DFT results

Compound	Symmetry	Method	Magnetic moment per atom [μB per atom]
ScRhBi	P-62m	DFT-r2SCAN	0.0
WGa4	Im-3m	DFT-r2SCAN	0.0
LiB<sub>2</sub>N<sub>2</sub>	Immm	DFT-r2SCAN	0.0
RuRhPt	I4mm	DFT-r2SCAN	0.0